When C2Cl4N3P (Cmcm) is calculated with rVV10, the atomic volume is 19.0 Å3/atom. We ran DFT-PBEsol on tetragonal FePt2Ni (P4/mmm) (-1% [100] uniaxial strain) and found that its atomic volume is 13.2 Å3/atom. We ran DFT (r2SCAN) on cubic WLi6 (Fm-3m) (remark: doubtful: a missing or small moment may come from starting with too little spin, or none) and found that its atomic volume is 19.2 Å3/atom. We ran r²SCAN+SOC on hexagonal Sn4C2TeSe (P-6m2) (at a pressure of 3 GPa) and found that its atomic volume is 19.7 Å3/atom. We ran MACE-MPA-0 (machine-learned potential) on Fe7Ni (Cmmm) and found that its atomic volume is 11.9 Å3/atom. When tetragonal Ag3Ni2F7 (I4/mmm) (at a pressure of 16 GPa) is calculated with DFT (r2SCAN), the atomic volume is 11.4 Å3/atom. We ran DFT-PBEsol on tetragonal AgAlGeSe4 (I-4) and found that its atomic volume is 24.4 Å3/atom. When Na5AgAs2S8 (Pm) (-0.75% uniaxial strain along [010]) is calculated with PET-OMAD-S (machine-learned potential), the atomic volume is 25.3 Å3/atom. When tetragonal MgTaCo4Ga2 (P4/mmm) is calculated with DFT (r2SCAN), the atomic volume is 12.5 Å3/atom. When tetragonal Sr4CuAuAs2 (P4/mmm) (P4/mmm-type order, 67% pairs of dissimilar atoms) is calculated with DFT (r2SCAN), the atomic volume is 27.3 Å3/atom. We ran r²SCAN-L on cubic MgLa3Ru (Pm-3m) and found that its atomic volume is 34.2 Å3/atom. When Sn2CSi5 (Cmm2) is calculated with SevenNet-0 (machine-learned potential), the atomic volume is 20.5 Å3/atom. When Sc4SnSe3 (Cmmm) (-1.5% biaxial strain in the (010) plane) is calculated with CHGNet 0.3.0 (machine-learned potential), the atomic volume is 21.5 Å3/atom. When tetragonal KMg4Bi3 (P4/mmm) is calculated with DFT-PBEsol, the atomic volume is 31.2 Å3/atom. When tetragonal OsSn2 (I4/mcm) (-3% [100] uniaxial strain) is calculated with DFT (r2SCAN), the atomic volume is 19.5 Å3/atom. We ran PET-OMat-S (machine-learned potential) on ScNi2Zn (P4/mmm) and found that its atomic volume is 13.9 Å3/atom.